Computed values

Within DFT-r2SCAN, YNpO4 (space group R-3m) is found to have a stabilisation energy of non-collinear magnetic order with respect to the lowest-energy collinear order of 0.0 meV per magnetic atom, a stabilisation energy of non-collinear magnetic order at fixed crystal structure of 0.0 meV per magnetic atom, an E(lowest coplanar or collinear) − E(noncoplanar) of 0.0 meV per magnetic atom, a stabilization energy of the most stable spin configuration found, collinear or not, relative to the trial's own configuration of 54.4 meV per magnetic atom, a net magnetization per magnetic atom after relaxation of the spin directions of 0.00 Bohr magnetons and a magnetisation with non-collinear order allowed of 0.00 T.